First-principles data

According to r2SCAN with half a core hole, the O atom (of those within 4 Å) whose 1s level changes most at an O vacancy (charge 0) in amorphous In-Ga-O with In:Ga = 2:1 (remark: such values missed their lab check; a learned potential made the glass; some sites may ionize in a larger cell; some sites aren't minima in HSE06; some sites include a lasting rearrangement of the glass) has a mean E$_{onset}$ at the O K edge (8 sites bonded to 3 In + 1 Ga, threshold 0.25 Mb, broadening 1 eV, calibrated to expt. ZnO peak) of 531.30 eV, a site-averaged O K-edge XANES onset energy (3 sites with 4 In nearest neighbors, 0.25 Mb cross-section criterion, 1 eV broadening, energy scale aligned with the measured ZnO peak) of 531.01 eV, a mean E$_{onset}$ at the O K edge (5 sites bonded to 1 In + 2 Ga, threshold 0.25 Mb, broadening 1 eV, calibrated to expt. ZnO peak) of 532.02 eV, an E$_{centroid}$ (O K-edge XAS, 528–548 eV, 1 eV broadening, calibrated to expt. ZnO peak, avg. of 29 sites) of 538.56 eV, a lowest of 29 site-resolved oxygen K-edge absorption centroids (taken from 528 to 548 eV, spectra broadened by 1 eV and calibrated to the experimental ZnO peak) of 537.61 eV and a highest O K-edge XAS centroid among 29 sites (528–548 eV window, 1 eV broadening, aligned to the experimental peak of ZnO) of 539.12 eV.

According to r2SCAN with half a core hole, an O atom (neighbours Zn at 1.95 Å (which has 4 O), Zn at 1.96 Å (4 O), Zn at 1.96 Å (4 O), In at 2.39 Å (6 O)) in amorphous phase of In-Ga-Zn-O with 2:1:3 cation stoichiometry (defect-free, quenched sample 3, 1 eV broadening, energy scale calibrated to ZnO's measured peak) (remark: such values missed their lab check; a learned potential made the glass) has an O K-edge onset energy (σ = 0.25 Mb) of 531.52 eV, a normalized first moment of the O K-edge XAS spectrum over 528–548 eV of 538.70 eV, an energy position of peak 1 of 3 in the O K-edge X-ray absorption near-edge structure of 534.4 eV, an energy position of oxygen K-edge XANES peak 2 of 3 of 538.1 eV and an energy position of peak 3 of 3 in the O K-edge absorption spectrum of 545.5 eV.

At the HSE06 hybrid DFT level, Sc on Ga's site next to a vacancy of Ga in wurtzite GaN (P63mc) (charge -1, spin 1, about Cs symmetry, nucleus: N with 2 Ga at 1.85 Å and 1 Sc at 1.97 Å, 3.4 Å from the atom with the most spin) shows a smallest-magnitude principal value of the ¹⁴N hyperfine tensor of 2.08 MHz, a ¹⁴N principal hyperfine coupling constant (middle by magnitude) of 2.43 MHz, a largest-magnitude principal value of the ¹⁴N hyperfine tensor of 7.70 MHz and a core-polarization correction to the ¹⁴N Fermi-contact hyperfine coupling of -1.92 MHz.

According to r2SCAN meta-GGA, Si on Al's site in theta-Al2O3 (C2/m) (on the Al site with 4 O neighbours at a mean 1.77 Å, net spin 1 μB at charge 0 and 0 μB at charge -1) (remark: one charge is never the lowest (negative U); from an extrapolated curve; such values missed their lab check) has a reorganisation energy λ for q = -1, starting at the q = 0 equilibrium geometry of 1.41 eV and a Huang-Rhys parameter for charge state -1, from the relaxed geometry of charge state 0 of 19.